As2 Ba2 Mn2 Se6 Te6 Zn11 (P-4m2) was studied in r2SCAN+rVV10, where its formation energy equals -0.81 eV/atom.

Within r2SCAN+U, Ge2 O5 Sr1 (P212121) is found to have a formation energy of -2.35 eV/atom.

Ba1 Ge1 Te4 Tl2 (I-42m) was studied in r2SCAN, where its formation energy equals -0.71 eV/atom.

Within r2SCAN+rVV10, Bi2 Se1 Si2 (P-3) is found to have a formation energy of -0.08 eV/atom.

Within HSE06, Na2 Nb1 O6 Os1 (P21/c) is found to have a formation energy of -1.93 eV/atom.

Co19 Ir1 Y4 (P-6m2) was studied in r2SCAN, where its formation energy equals -0.10 eV/atom.

Rh2O3(II)-type ferric oxide was studied in r2SCAN+U, where its formation energy equals -1.65 eV/atom. When Fe2O3 (trigonal, R-3c) is measured, the formation enthalpy is -822.2 kJ/mol (293 K).

Ba2 Cl4 K2 S1 (Pmm2) was studied in r2SCAN, where its formation energy equals -2.46 eV/atom.

Within r2SCAN, Cu1 Fe2 Sb2 Ti2 (R3m) is found to have a formation energy of -0.20 eV/atom.

Bi2RuO6 (Cm) was studied in r2SCAN+rVV10, where its formation energy equals -1.23 eV/atom.

Within r2SCAN, Al2 O5 W1 (P-1) is found to have a formation energy of -2.77 eV/atom.

Cu1 Si2 W1 (C2/m) was studied in r2SCAN, where its formation energy equals -0.21 eV/atom.

Ca2PdGa7 (P-4m2) was studied in r2SCAN, where its formation energy equals -0.52 eV/atom.

C1 Fe1 Hf1 Nb1 (I4mm) was studied in r2SCAN, where its formation energy equals -0.43 eV/atom.

Within r2SCAN, Ba1 La1 O5 Sb1 (Pna21) is found to have a formation energy of -2.71 eV/atom.

Within r2SCAN+rVV10, MoF6·H2O (C2) is found to have a formation energy of -2.19 eV/atom.

Within r2SCAN, Ag4 O5 Ru1 (P-1) is found to have a formation energy of -0.47 eV/atom.

Within r2SCAN, Be3 Co1 Ni2 (P63/mmc) is found to have a formation energy of -0.19 eV/atom.

Within r2SCAN+U, Mg1 Mn1 O4 Sc1 (P2/m) is found to have a formation energy of -2.96 eV/atom.

Within r2SCAN, Ge2 Sc5 (R-3m) is found to have a formation energy of -0.51 eV/atom.

Within r2SCAN+rVV10, Mn1 Nb2 S6 Ta1 (P1) is found to have a formation energy of -1.22 eV/atom.

Within r2SCAN+rVV10, Hg1 Te1 Tl2 (P4/mmm) is found to have a formation energy of -0.20 eV/atom.

Ca1 Hg2 O3 (C2/c) was studied in r2SCAN, where its formation energy equals -1.39 eV/atom.

Within r2SCAN, Mn6Ga2Ge (C2/m) is found to have a formation energy of -0.16 eV/atom.